Relaxed structures from a DFT study of Sn (I41/amd); white-tin-type structure, in shear on (110) along [001]

They can include metastable forms, forms that only their symmetry keeps from distorting, and reference structures, such as a clean host or a free molecule. Many lattices were held, and may come from another functional.

The crystal (Sn), relaxed in r2SCAN with its shear strain held at 1.4% and its other strains free:
{"group": "C2/c", "cell": {"a": 3.191, "b": 8.325, "c": 4.438, "beta": 110.26}, "sites": [["Sn", "4e", 0, 0.3747, 0.75]]}

The crystal (Sn), relaxed in r2SCAN with its shear strain held at 3.5% and its other strains free:
{"group": "C2/c", "cell": {"a": 3.191, "b": 8.323, "c": 4.412, "beta": 109.19}, "sites": [["Sn", "4e", 0, 0.374, 0.75]]}

The crystal (Sn), relaxed in r2SCAN with its shear strain held at 7% and its other strains free:
{"group": "C2/c", "cell": {"a": 3.191, "b": 8.324, "c": 4.372, "beta": 107.36}, "sites": [["Sn", "4e", 0, 0.3729, 0.75]]}

The crystal (Sn), relaxed in r2SCAN with its shear strain held at 10.5% and its other strains free:
{"group": "C2/c", "cell": {"a": 3.192, "b": 8.321, "c": 4.341, "beta": 105.48}, "sites": [["Sn", "4e", 0, 0.3716, 0.75]]}

The crystal (Sn), relaxed in r2SCAN with its shear strain held at 14% and its other strains free:
{"group": "C2/c", "cell": {"a": 3.196, "b": 8.319, "c": 4.314, "beta": 103.61}, "sites": [["Sn", "4e", 0, 0.3698, 0.75]]}

The crystal (Sn), relaxed in r2SCAN with its shear strain held at 17.5% and its other strains free:
{"group": "C2/c", "cell": {"a": 3.206, "b": 8.341, "c": 4.277, "beta": 101.8}, "sites": [["Sn", "4e", 0, 0.3676, 0.75]]}

The crystal (Sn), relaxed in r2SCAN with its shear strain held at 12.25% and its other strains free:
{"group": "C2/c", "cell": {"a": 3.193, "b": 8.32, "c": 4.327, "beta": 104.55}, "sites": [["Sn", "4e", 0, 0.3708, 0.75]]}

The crystal (Sn), relaxed in PBEsol with its shear strain held at 1.4% and its other strains free:
{"group": "C2/c", "cell": {"a": 3.154, "b": 8.251, "c": 4.398, "beta": 110.21}, "sites": [["Sn", "4e", 0, 0.3746, 0.75]]}

The crystal (Sn), relaxed in PBEsol with its shear strain held at 3.5% and its other strains free:
{"group": "C2/c", "cell": {"a": 3.154, "b": 8.25, "c": 4.371, "beta": 109.14}, "sites": [["Sn", "4e", 0, 0.3739, 0.75]]}

The crystal (Sn), relaxed in PBEsol with its shear strain held at 7% and its other strains free:
{"group": "C2/c", "cell": {"a": 3.155, "b": 8.246, "c": 4.333, "beta": 107.31}, "sites": [["Sn", "4e", 0, 0.3727, 0.75]]}

The crystal (Sn), relaxed in PBEsol with its shear strain held at 10.5% and its other strains free:
{"group": "C2/c", "cell": {"a": 3.158, "b": 8.238, "c": 4.302, "beta": 105.45}, "sites": [["Sn", "4e", 0, 0.3713, 0.75]]}

The crystal (Sn), relaxed in PBEsol with its shear strain held at 14% and its other strains free:
{"group": "C2/c", "cell": {"a": 3.165, "b": 8.242, "c": 4.27, "beta": 103.61}, "sites": [["Sn", "4e", 0, 0.3695, 0.75]]}

The crystal (Sn), relaxed in PBEsol with its shear strain held at 17.5% and its other strains free:
{"group": "C2/c", "cell": {"a": 3.174, "b": 8.279, "c": 4.226, "beta": 101.81}, "sites": [["Sn", "4e", 0, 0.3675, 0.75]]}

The crystal (Sn), relaxed in PBEsol with its shear strain held at 8.75% and its other strains free:
{"group": "C2/c", "cell": {"a": 3.157, "b": 8.242, "c": 4.316, "beta": 106.38}, "sites": [["Sn", "4e", 0, 0.372, 0.75]]}

The crystal (Sn), relaxed in PBEsol with its shear strain held at 12.25% and its other strains free:
{"group": "C2/c", "cell": {"a": 3.162, "b": 8.236, "c": 4.288, "beta": 104.52}, "sites": [["Sn", "4e", 0, 0.3704, 0.75]]}

The crystal (Sn), relaxed in PBEsol with its shear strain held at 11.34% and its other strains free:
{"group": "C2/c", "cell": {"a": 3.16, "b": 8.237, "c": 4.295, "beta": 105.01}, "sites": [["Sn", "4e", 0, 0.3709, 0.75]]}

The crystal (Sn), relaxed in RPBE with its shear strain held at 1.4% and its other strains free:
{"group": "C2/c", "cell": {"a": 3.249, "b": 8.488, "c": 4.523, "beta": 110.24}, "sites": [["Sn", "4e", 0, 0.3745, 0.75]]}

The crystal (Sn), relaxed in RPBE with its shear strain held at 3.5% and its other strains free:
{"group": "C2/c", "cell": {"a": 3.249, "b": 8.487, "c": 4.495, "beta": 109.17}, "sites": [["Sn", "4e", 0, 0.3738, 0.75]]}

The crystal (Sn), relaxed in RPBE with its shear strain held at 7% and its other strains free:
{"group": "C2/c", "cell": {"a": 3.251, "b": 8.487, "c": 4.453, "beta": 107.35}, "sites": [["Sn", "4e", 0, 0.3724, 0.75]]}

The crystal (Sn), relaxed in RPBE with its shear strain held at 14% and its other strains free:
{"group": "C2/c", "cell": {"a": 3.263, "b": 8.529, "c": 4.372, "beta": 103.73}, "sites": [["Sn", "4e", 0, 0.3686, 0.75]]}

The crystal (Sn), relaxed in RPBE with its shear strain held at 8.75% and its other strains free:
{"group": "C2/c", "cell": {"a": 3.253, "b": 8.491, "c": 4.434, "beta": 106.44}, "sites": [["Sn", "4e", 0, 0.3716, 0.75]]}

The crystal (Sn), relaxed in RPBE with its shear strain held at 12.25% and its other strains free:
{"group": "C2/c", "cell": {"a": 3.258, "b": 8.51, "c": 4.395, "beta": 104.62}, "sites": [["Sn", "4e", 0, 0.3697, 0.75]]}

The crystal (Sn), relaxed in RPBE with its shear strain held at 11.37% and its other strains free:
{"group": "C2/c", "cell": {"a": 3.257, "b": 8.503, "c": 4.406, "beta": 105.08}, "sites": [["Sn", "4e", 0, 0.3702, 0.75]]}

The crystal (Sn), relaxed in RPBE with its shear strain held at 10.5% and its other strains free:
{"group": "C2/c", "cell": {"a": 3.254, "b": 8.499, "c": 4.416, "beta": 105.52}, "sites": [["Sn", "4e", 0, 0.3707, 0.75]]}
